Simulation summary

Formula & Space group & System & Method & Remark & Result \\
\hline
monoclinic ZrO2 & P21/c & vacancy of Zr, net spin 1 μB at charge -3 and 0 μB at charge -4 & r²SCAN & one charge is never the lowest (negative U); the carrier changes its orbital on the way; such barriers missed their lab check, and real ones can be far lower & classical thermal barrier for electron capture from the 1D configuration-coordinate model, starting charge state -3 0.41 eV \\
monoclinic HfO2 & P21/c & La on Hf's site next to a vacancy of O, on the O site with 3 Hf neighbours at a mean 2.08 Å, net spin 1 μB at charge 0 and 0 μB at charge -1 & DD-r²SCAN & such barriers missed their lab check, and real ones can be far lower & classical thermal barrier for electron capture from the 1D configuration-coordinate model, starting charge state 0 0.09 eV; Marcus barrier height for electron trapping at the defect with charge 0 0.07 eV \\
HfZrO4 & Pc & Y on Hf's site, net spin 2 μB at charge +1 and 1 μB at charge 0, in a metastable form at charge 0 & r²SCAN & the same atoms are lower as another defect; one charge would lose its carrier to a band; the host also self-traps holes; from an extrapolated curve; such barriers missed their lab check, and real ones can be far lower & classical activation energy for hole capture at charge 0, from the CC diagram 0.20 eV; Marcus activation energy for hole capture by the defect in charge state 0 0.20 eV \\
bixbyite In2O3 & Ia-3 & vacancy of In, on the In site with 6 O neighbours at a mean 2.19 Å, net spin 2 μB at charge +1 and 1 μB at charge 0 & HSE06 & the same atoms are lower as another defect; the carrier changes its orbital on the way; such barriers missed their lab check, and real ones can be far lower & classical thermal barrier for electron capture from the 1D configuration-coordinate model, starting charge state +1 0.10 eV; Marcus barrier height for electron trapping at the defect with charge +1 0.17 eV \\